First-principles data

cubic perovskite CsCaCl3 in Pm-3m, -1.5% biaxial strain in the (110) plane
functional: DFT-LDA
calculated direct gap Eg,dir: 5.297 eV

monoclinic MgNiO₂ (magnesium nickel oxide) in C2/m
functional: DFT (PBE)
remark: doubtful
harmonic mean of the directional hole effective masses: 3.372 m₀
Hill-averaged shear modulus GH: 98.59 GPa
aggregate Young's modulus Y (VRH): 247.7 GPa
largest on-site spin moment: 1.449 μ_B

orthorhombic intermetallic AgInBi in Imm2, +1% uniaxial strain along [010]
functional: DFT (PBEsol)
average DOS within approximately ±0.2 eV of the Fermi level: 0.434 states/eV per atom
average band velocity magnitude at EF: 9.347 10⁵ m/s
applied uniaxial stress (σ > 0 for tension): 0.321 GPa

tetragonal BaZrAg₂Sb₄ (barium zirconium silver antimonide) in P4mm
functional: PET-OMAD-S (machine-learned potential)
ΔHf: -0.48 eV atom⁻¹

trigonal PbS₃SeW in P3m1, at 3 GPa
functional: rev-vdW-DF2
average DOS within approximately ±0.2 eV of the Fermi level: 0.616 states/eV per atom

hexagonal intermetallic LiAg₂ in P6̄2m
functional: DFT (PBE)
calculated energy band gap: 0.00 eV

orthorhombic intermetallic EuAu₃In₃ in Pmmn
functional: PBE+U
ΔHf: -0.48 eV atom⁻¹

monoclinic AsMgO₆V in Cm
functional: r2SCAN meta-GGA
volume per atom: 12.2 Å^3/atom